Computed values

r2SCAN predicts that F at the Σ19 (116)[1-10] STGB in bcc Mo (0.61 nm² per solute atom) (remark: not checked against measurements) has an energy change on moving the solute from a substitutional site in bulk Mo to its most stable site on either fracture surface of -5.72 eV.